First-principles data

ZrTi₂S₅Se (space group P3m1) was studied in rVV10 (remark: without LO-TO splitting), where its maximum zone-center phonon frequency (no LO-TO splitting) equals 354 cm^-1.